Crystal & System & Method & Local magnetic moment in the atomic spheres of the Cl at 116.24 fs [μB] \\
\hline
aluminum (110) (clean starting surface, added chlorine coverage 4.4 nm⁻²) & recoil ejection of Cl from the surface, one trajectory with 4.973 eV imparted along the outward normal to the topmost atom, Cl, held to the surface by 1 Cl-Al bond, 0.90 nm² surface cell at 0 K & r2SCAN molecular dynamics & 0.36 \\